First-principles data

| Crystal | Symmetry | System | Functional | D(E) averaged from about 0.4 eV below to about 0.4 eV above E_F [states/eV per atom] |
|---|---|---|---|---|
| Ca2PtRhSi2 | No. 11 | biaxially strained by +1.5% in the (001) plane | LDA | 0.580 |